DFT results

Task: estimate the r2SCAN ΔSCF on r2SCAN+rVV10 geometries result for a surface Cu atom (bonded to 9 Cu, and to In of the adsorbate; level with the adsorbate-free surface's top heavy atom; one of 3 alike) beside reacted (3-dimethylaminopropyl)dimethylindium (split into C6H15InN (on Cu) and CH3 (on Cu)) on pristine Cu(111) (areal coverage of 1.14 per square nanometer) (remark: its lab check passed, but had no case like this; other products may be lower).
Answer: Cu 2p3/2 core-level binding energy relative to E_F (calibrated against one experimental peak) 932.73 eV, ΔBE(Cu 2p3/2) vs. the substrate peak -0.08 eV, Cu 2p3/2 BE shift from the substrate line (initial-state part only) -0.06 eV and Cu 2p3/2 XPS shift due to final-state effects, measured from the substrate's own peak -0.02 eV